YSb<sub>3</sub>S<sub>6</sub>(001) surface (P2<sub>1</sub>/m, No. 11) by r²SCAN+rVV10 → IP 6.00 eV
ZnGaON (Pmc2<sub>1</sub>, No. 26) by hybrid DFT (HSE06) → total magnetic moment per atom 0.00 Bohr magnetons per atom
CuCrO<sub>2</sub> (copper(I) chromite) (R-3m, No. 166), (01-12) slab by r²SCAN+U+rVV10 → IP 5.16 eV
Hf<sub>3</sub>Nb<sub>2</sub>Ga<sub>3</sub> (P6<sub>3</sub>/mcm, No. 193) by DFT (r2SCAN) → theoretical density 10.53 g/cm^3, energy above the convex hull of competing phases -59 meV atom⁻¹, cohesion energy 5.62 eV atom⁻¹, DOS at the Fermi level 0.36 per eV per atom
Ti5Ge4 (Pnma), compare: mixture by RPBE → V<sub>RPBE</sub> 16.60 Å3/atom, formation energy computed using the RPBE functional -0.652 eV atom⁻¹
tetragonal perovskite strontium tantalum oxynitride, neutral O-site vacancy (V<sub>O</sub>) by DFT (r2SCAN) → net magnetic moment of the vacancy supercell relative to the pristine supercell 0.00 Bohr magnetons
Hf<sub>2</sub>ZrN<sub>2</sub> (P-3c1, No. 165) by DFT (r2SCAN) → total magnetic moment per atom 0.00 Bohr magnetons per atom
La<sub>5</sub>CuPb<sub>3</sub> (P6<sub>3</sub>/mcm, No. 193) by DFT (r2SCAN) → highest magnetic moment on any atom 0.31 Bohr magnetons, volume magnetization μ<sub>0M</sub> 0.08 T, abs((N_↑ − N_↓)/(N_↑ + N_↓)) at E<sub>F</sub> 64 %, ferromagnetic stabilization energy relative to the lowest competing magnetic order 11 meV per magnetic atom
Ba<sub>4</sub>As<sub>4</sub>Se<sub>11</sub> (Pnnm, No. 58) by hybrid DFT (HSE06) → calculated band gap 1.57 eV
Si<sub>28</sub>C<sub>3</sub>As (I-43m, No. 217) by B3LYP → calculated band gap 0.00 eV
SnVO4 (Cmmm), (021) surface by r²SCAN+U+rVV10 → surface formation energy 1.20 J/m^2
BiZr<sub>4</sub>Te<sub>3</sub>(20-21) surface (P-6m2, No. 187) by DFT (r2SCAN) → surface formation energy 0.88 J/m^2